- low-density non-crystalline InGaZnO4 (mass density 4.75 g/cm³), O atom (bonded to 1 In, 1 Ga and 1 Zn; to 2 In, 1 Ga and 1 Zn without the defect; 3.28 Å from the defect) at an O vacancy holding one H (charge -1; as H on metal; the missing O was bonded to 3 In; nearest metals In at 2.0 Å, In at 2.6 Å, In at 2.9 Å, Zn at 3.1 Å and In at 3.6 Å): HSE06 on r2SCAN geometries (remark: such values missed their lab check; a learned potential made the glass; metals trap two of the electrons, and in HSE06 such forms are almost never as stable as charge +1; the sign means little, as η is near 1) quadrupole coupling C_Q of ¹⁷O -3.54 MHz